Simulation summary

Calculations on one impact of a neutral 25 eV Ar atom on clean (100) surface of Si0.5Ge0.5 with a p(2×2) arrangement of buckled dimers (incident along the normal, aimed at a point 0.1 Å from the highest Si atom, on a line that passes 0.10 Å from Si 0.9 Å below the top and 1.97 Å from Ge 3.1 Å below the top, slab at 0 K) with PBEsol on r2SCAN geometries (remark: not checked against measurements; one trajectory, not a mean) yield a permanent energy change of the relaxed substrate and any sputtered or scattered species at rest, referenced to the unbombarded substrate and free projectile of 4.19 eV.